First-principles data

| Formula | Symmetry | Functional | Remark | Result |
|---|---|---|---|---|
| Fe3C (iron carbide) | Pnma | DFT-r2SCAN | - | density of states within about 0.4 eV of the Fermi level 0.563 states/eV per atom; spin polarisation near the Fermi level -39.54 %; largest spin moment on one atom 2.312 μB |
| La5Bi3 | P63/mcm | DFT-PBE | doubtful | density of states within about 0.4 eV of the Fermi level 1.081 states/eV per atom |